First-principles data

Σ21 (4-21)[11-2] symmetric tilt grain boundary in bcc Mo; DFT-r2SCAN; closest Mo-Mo approach 2.42 Å